Simulation summary

r2SCAN+rVV10 run on CaRhBi₂ (No. 63) finished: Drude plasma energy ħΩ_p = 3.47 eV, root mean square (RMS) electron velocity on the Fermi surface = 6.36 ×10⁵ m/s, ρ0 × λ = 27.0 ×10⁻¹⁶ Ω m², lowest Drude plasma frequency = 2.41 eV, largest principal plasma frequency = 4.86 eV, electrical resistivity times electron mean free path (ρ·λ) for transport along the best axis = 14.2 ×10⁻¹⁶ Ω m²
r²SCAN run on BaAuAlGe₂ (No. 107) finished: Drude plasma energy ħΩ_p = 5.39 eV, root mean square (RMS) electron velocity on the Fermi surface = 9.25 ×10⁵ m/s, ρ0 × λ = 16.4 ×10⁻¹⁶ Ω m², lowest Drude plasma frequency = 4.20 eV, largest principal plasma frequency = 5.90 eV, electrical resistivity times electron mean free path (ρ·λ) for transport along the best axis = 14.2 ×10⁻¹⁶ Ω m²
r²SCAN run on SrYAg2 (P4/mmm) finished: Drude plasma energy ħΩ_p = 4.71 eV, root mean square (RMS) electron velocity on the Fermi surface = 5.07 ×10⁵ m/s, ρ0 × λ = 12.1 ×10⁻¹⁶ Ω m², lowest Drude plasma frequency = 4.33 eV, largest principal plasma frequency = 4.89 eV, electrical resistivity times electron mean free path (ρ·λ) for transport along the best axis = 11.4 ×10⁻¹⁶ Ω m²
r²SCAN run on Y₉Pt₁₃ (No. 12) finished: Drude plasma energy ħΩ_p = 2.96 eV, root mean square (RMS) electron velocity on the Fermi surface = 4.48 ×10⁵ m/s, ρ0 × λ = 26.8 ×10⁻¹⁶ Ω m², lowest Drude plasma frequency = 2.67 eV, largest principal plasma frequency = 3.32 eV, electrical resistivity times electron mean free path (ρ·λ) for transport along the best axis = 22.3 ×10⁻¹⁶ Ω m²
r²SCAN run on LaNi2Zn3 (P6/mmm) finished: Drude plasma energy ħΩ_p = 5.09 eV, root mean square (RMS) electron velocity on the Fermi surface = 4.86 ×10⁵ m/s, ρ0 × λ = 10.4 ×10⁻¹⁶ Ω m², lowest Drude plasma frequency = 3.89 eV, largest principal plasma frequency = 6.88 eV, electrical resistivity times electron mean free path (ρ·λ) for transport along the best axis = 6.15 ×10⁻¹⁶ Ω m²
r²SCAN run on AgAuZn₅ (No. 74) finished: Drude plasma energy ħΩ_p = 6.30 eV, root mean square (RMS) electron velocity on the Fermi surface = 10.6 ×10⁵ m/s, ρ0 × λ = 13.6 ×10⁻¹⁶ Ω m², lowest Drude plasma frequency = 5.58 eV, largest principal plasma frequency = 6.72 eV, electrical resistivity times electron mean free path (ρ·λ) for transport along the best axis = 12.1 ×10⁻¹⁶ Ω m²
r²SCAN run on BaGaAl3 (I4mm) finished: Drude plasma energy ħΩ_p = 3.62 eV, root mean square (RMS) electron velocity on the Fermi surface = 6.81 ×10⁵ m/s, ρ0 × λ = 27.2 ×10⁻¹⁶ Ω m², lowest Drude plasma frequency = 2.26 eV, largest principal plasma frequency = 4.14 eV, electrical resistivity times electron mean free path (ρ·λ) for transport along the best axis = 21.5 ×10⁻¹⁶ Ω m²
r²SCAN run on LaIrZn₂Al (No. 44) finished: Drude plasma energy ħΩ_p = 4.83 eV, root mean square (RMS) electron velocity on the Fermi surface = 5.73 ×10⁵ m/s, ρ0 × λ = 12.9 ×10⁻¹⁶ Ω m², lowest Drude plasma frequency = 3.29 eV, largest principal plasma frequency = 5.81 eV, electrical resistivity times electron mean free path (ρ·λ) for transport along the best axis = 9.55 ×10⁻¹⁶ Ω m²
r²SCAN run on MoCr₂ (No. 63) finished: Drude plasma energy ħΩ_p = 4.16 eV, root mean square (RMS) electron velocity on the Fermi surface = 5.71 ×10⁵ m/s, ρ0 × λ = 16.9 ×10⁻¹⁶ Ω m², lowest Drude plasma frequency = 3.24 eV, largest principal plasma frequency = 4.59 eV, electrical resistivity times electron mean free path (ρ·λ) for transport along the best axis = 13.7 ×10⁻¹⁶ Ω m²
r²SCAN run on ZnZr₄N₃ (No. 194) finished: Drude plasma energy ħΩ_p = 3.18 eV, root mean square (RMS) electron velocity on the Fermi surface = 3.53 ×10⁵ m/s, ρ0 × λ = 18.2 ×10⁻¹⁶ Ω m², lowest Drude plasma frequency = 2.83 eV, largest principal plasma frequency = 3.34 eV, electrical resistivity times electron mean free path (ρ·λ) for transport along the best axis = 16.3 ×10⁻¹⁶ Ω m²
r²SCAN run on Ba2RuPtGa6 (R-3m) finished: Drude plasma energy ħΩ_p = 2.54 eV, root mean square (RMS) electron velocity on the Fermi surface = 3.83 ×10⁵ m/s, ρ0 × λ = 30.5 ×10⁻¹⁶ Ω m², lowest Drude plasma frequency = 2.18 eV, largest principal plasma frequency = 2.70 eV, electrical resistivity times electron mean free path (ρ·λ) for transport along the best axis = 27.2 ×10⁻¹⁶ Ω m²
r2SCAN+rVV10 run on CaLaTeSe (No. 160) finished: Drude plasma energy ħΩ_p = 3.46 eV, root mean square (RMS) electron velocity on the Fermi surface = 5.40 ×10⁵ m/s, ρ0 × λ = 23.1 ×10⁻¹⁶ Ω m², lowest Drude plasma frequency = 3.03 eV, largest principal plasma frequency = 3.65 eV, electrical resistivity times electron mean free path (ρ·λ) for transport along the best axis = 21.0 ×10⁻¹⁶ Ω m²
r²SCAN run on VW₂Cr (No. 225) finished: Drude plasma energy ħΩ_p = 6.54 eV, root mean square (RMS) electron velocity on the Fermi surface = 6.77 ×10⁵ m/s, ρ0 × λ = 8.46 ×10⁻¹⁶ Ω m²
r2SCAN+rVV10 run on Sr₂Au₂BiSb (No. 187) finished: Drude plasma energy ħΩ_p = 1.32 eV, root mean square (RMS) electron velocity on the Fermi surface = 7.33 ×10⁵ m/s, ρ0 × λ = 225 ×10⁻¹⁶ Ω m², lowest Drude plasma frequency = 0.47 eV, largest principal plasma frequency = 1.58 eV, electrical resistivity times electron mean free path (ρ·λ) for transport along the best axis = 162 ×10⁻¹⁶ Ω m²
r²SCAN run on MnPtAl (No. 194) finished: Drude plasma energy ħΩ_p = 6.42 eV, root mean square (RMS) electron velocity on the Fermi surface = 8.68 ×10⁵ m/s, ρ0 × λ = 10.8 ×10⁻¹⁶ Ω m², lowest Drude plasma frequency = 6.26 eV, largest principal plasma frequency = 6.75 eV, electrical resistivity times electron mean free path (ρ·λ) for transport along the best axis = 9.33 ×10⁻¹⁶ Ω m²
r²SCAN run on Sr₂IrIn₃ (No. 194) finished: Drude plasma energy ħΩ_p = 3.43 eV, root mean square (RMS) electron velocity on the Fermi surface = 4.97 ×10⁵ m/s, ρ0 × λ = 21.5 ×10⁻¹⁶ Ω m², lowest Drude plasma frequency = 2.83 eV, largest principal plasma frequency = 3.69 eV, electrical resistivity times electron mean free path (ρ·λ) for transport along the best axis = 18.4 ×10⁻¹⁶ Ω m²